Calculated properties

Calculations on MnCr2TiO6 [R3] with r2SCAN+U and HSE06 yield an electronic contribution to the dielectric constant of 5.29, a phonon contribution to the static permittivity of 9.70, an index of refraction of 2.30, a Δn of 0.042, a R (below Eg) of 0.155 and an αel of 14.4 Å³ per formula unit.
Calculations on MoP4O12 [P-1] with r2SCAN+U and HSE06 yield an electronic contribution to the dielectric constant of 2.85, a phonon contribution to the static permittivity of 3.94, an index of refraction of 1.69, a Δn of 0.094, a R (below Eg) of 0.065 and an αel of 20.1 Å³ per formula unit.
Calculations on Mn2ZrF8 [I-4] with r2SCAN+U and HSE06 yield an electronic contribution to the dielectric constant of 2.44, a phonon contribution to the static permittivity of 9.91, an index of refraction of 1.56, a Δn of 0.006, a R (below Eg) of 0.048 and an αel of 10.5 Å³ per formula unit.
With r2SCAN+U and HSE06, we obtain for NiGeO3 [R-3] an electronic contribution to the dielectric constant of 4.06, a phonon contribution to the static permittivity of 6.40, an index of refraction of 2.02, a Δn of 0.003, a R (below Eg) of 0.113 and an αel of 5.81 Å³ per formula unit.